Calculated properties

Calculations on CoRuSc4 [I422, No. 97] with DFT-r2SCAN (remark: without LO-TO splitting) yield a highest phonon wavenumber at q = 0 (without LO–TO splitting) of 257 cm^-1.
With PET-OMat-S (machine-learned potential), we obtain for CaCu4La [Imm2, No. 44] (in the unit cell of CaLaAu4) (remark: without LO-TO splitting) a highest phonon wavenumber at q = 0 (without LO–TO splitting) of 159 cm^-1.